First-principles data

r²SCAN run on ordered W₀.₇₅Mo₀.₂₅(0001) (R3̄m), 3.7 Å film finished: calculated VBM–CBM gap = 0.00 eV
PBE+rVV10L run on ordered Hf₀.₇₅Zr₀.₂₅S₂ (P2/m) finished: calculated VBM–CBM gap = 0.75 eV
PBE+D4 run on cotunnite-type SrH2 (Pnma), neutral Li interstitial, 24-atom cell (remark: doubtful: the moment doesn't fit the electron count, so bands are partly filled on this k-mesh) finished: total magnetization of the cell = 0.731 Bohr magnetons, maximum local spin moment = 0.167 Bohr magnetons
optB88-vdW run on rhombohedral tungsten(IV) sulfide, freestanding sheet, 3 layers finished: hole eff. mass (directional harmonic avg.) = 0.712 mₑ
r²SCAN run on AsIn₃PSb (Cm) finished: lattice parameter a = 14.51 Å, lattice constant b = 4.376 Å, unit-cell parameter c = 6.180 Å, conventional unit-cell parameter β = 115.2 deg
LDA run on InGaS2 (P3m1), sheet, 4 layers (remark: doubtful) finished: electron affinity (EA) = 5.61 eV
r²SCAN+D3(BJ) run on Cu₂GaO₄Sc(112̄0) (P3̄m1), 7.7 Å film finished: electron affinity (EA) = 3.06 eV
LDA (VWN) run on NaTl-type CdLi(111) (Fd3̄m), 11.5 Å film (remark: doubtful: it includes the strain energy of another functional's geometry) finished: γ_surf = 1.33 J/m²
vdW-DF-cx run on Ta (Im-3m) finished: mean density of states in a window of roughly ±0.4 eV centred on EF = 1.287 states/eV per atom
BLYP run on GeNiPdSi (Pmn2₁) finished: mean density of states in a window of roughly ±0.2 eV centred on EF = 0.295 states/eV per atom
PET-OMat-S+D3(BJ) (machine-learned potential) run on CdSiBi2 (I-42d), (110) surface, 9.2 Å film finished: γ_surf = 0.43 J/m²
RPBE run on ordered Sc₀.₆Al₀.₄N (R3̄m), neutral scandium-site vacancy (site 2 of 2), 40-atom cell (remark: doubtful: the moment doesn't fit the electron count, so bands are partly filled on this k-mesh) finished: total magnetization of the cell = 1.154 Bohr magnetons, maximum local spin moment = 0.156 Bohr magnetons
r²SCAN run on Ba₂Hg₃O₁₄Pd₇ (C2/m), substitutional platinum on the palladium site (site 4 of 4), 1 in 7 finished: mean density of states in a window of roughly ±0.4 eV centred on EF = 0.175 states/eV per atom
r²SCAN run on ordered Si₂.₅Ge₀.₅C₂ (Cm), neutral carbon-site vacancy (site 1 of 2), 30-atom cell, from the pure elements finished: ΔEf = 2.59 eV
PBE run on alpha-tungsten silicide, neutral hydrogen interstitial, 27-atom cell finished: largest displacement magnitude among host-lattice atoms = 0.152 Å
HSE06@PBE run on ordered AgGaS₁.₅Se₀.₅ (P1) finished: calculated VBM–CBM gap = 1.81 eV
MS2 run on SiGe (P3m1) finished: calculated lowest direct bandgap = 1.244 eV
PBE run on zinc-blende ZnS, substitutional arsenic on the sulfur site, 1 in 16 finished: calculated largest eigenvalue gap in the neighborhood of the Fermi level = 1.869 eV, calculated energy gap between occupied and unoccupied states = 0.000 eV [expt.: undoped ZnS (sphalerite, F-43m): band gap = 3.6 eV (at Γ)]
HSE06 run on BiAsSb6Se12 (Pm) (remark: doubtful: it includes the strain energy of another functional's geometry) finished: E_mix (ref. BiSb₃Se₆ and AsSb₃Se₆, both R3m) = -4.600 meV atom⁻¹
PBE+D3(BJ) run on rhombohedral perovskite lanthanum aluminium oxide(112̄0), 10.7 Å film finished: electron affinity (EA) = 2.41 eV
PBEsol run on Al4ZrTiO10 (Amm2) finished: vt (polycrystal) = 4.702 km/s, Debye characteristic temperature from elastic data = 710.0 K
r²SCAN run on Al₅As₅GaIn₂N₃ (Pm) finished: average volume per atom = 18.5 Å^3/atom
PBE0@PBE run on ordered Cd₀.₅Zn₀.₅Te(112̄0) (P3m1), 8.8 Å film finished: calculated lowest direct bandgap = 3.201 eV
r²SCAN+SOC run on Ta₅Si₃ (pentatantalum trisilicide) (Fmmm) finished: mean density of states in a window of roughly ±0.4 eV centred on EF = 0.321 states/eV per atom
LDA run on MoN₂Zr(112̄0) (P6̄m2), 4.4 Å film finished: E_vac − EF = 3.92 eV
PBE run on MnP-type nickel monosilicide(100), 10.3 Å film finished: E_vac − EF = 4.82 eV [expt.: NiSi (Pnma): work function = 4.84 eV (approximate value)]
PBEsol run on Cd3Se2S (Cmc21), (010) surface, 3.7 Å film finished: ionization potential (IP) = 5.66 eV
PBEsol run on AsBrCsLu (P6̄m2), neutral oxygen interstitial, 32-atom cell finished: largest displacement magnitude among host-lattice atoms = 1.767 Å
PBEsol run on ZrSc2N3 (Immm) finished: mean density of states in a window of roughly ±0.4 eV centred on EF = 0.182 states/eV per atom, isotropically averaged Drude plasma energy = 5.655 eV, orientation-averaged ρλ product = 13.33 10⁻¹⁶ Ω m², E_mix (ref. ZrN and ScN, both Fm3̄m) = -50.54 meV atom⁻¹
r²SCAN run on C₄Hf₂TiW (C2/m), neutral tungsten-site vacancy, 32-atom cell finished: mean density of states in a window of roughly ±0.4 eV centred on EF = 0.228 states/eV per atom
EAM (force field) run on Ti3Ag (P63/mmc), (0001) surface, 9.6 Å film finished: γ_surf = 1.21 J/m²
PBEsol run on CoIr2 (C2/c), (001) surface, 10.8 Å film finished: magnetic moment per atom = 0.31 μ_B/atom